First-principles data

| Compound | Case | Method | Remark | Result |
|---|---|---|---|---|
| N_O defect in amorphous InGaZnO4 | - | DD-PBE0 | a learned potential made the glass; not checked against measurements, and a related check on crystals missed | SD of the (+1/-1) CTL over sites 0.23 eV; standard deviation across defect sites of the +1/-1 thermodynamic transition level measured from the valence band edge 0.24 eV |
| NH2/NH3-terminated AlN(0001), with NH2 on 3/4 and NH3 on 1/4 of the topmost Al atoms | aniline adsorbed, 1.00 nm² surface unit cell | ωB97M-V//r²SCAN+rVV10 | not checked against measurements; the polar slab has an unscreened field | energy of molecular adsorption, with negative values meaning bound -0.73 eV |
| gaseous BHEt⁺ | singlet, cation of: ethylhydridoboron | ωB97X-D3(BJ) | - | zero-point vibrational energy (ZPVE) 2.044 eV |
| OH⁻-induced Ge–O bond breaking in the oxidized-SiGe model compound Ge(OH)3-OSi(OH)3 in water | extra explicit waters: 3, etchant: 1 M, mechanism: associative | ωB97M-V/C-PCM//B3LYP-D4 | this method missed its lab check; the change with temperature is unreliable | log10 of the per-bond transition state theory rate in s⁻¹ at 80 °C in 1 M etchant 8.3 |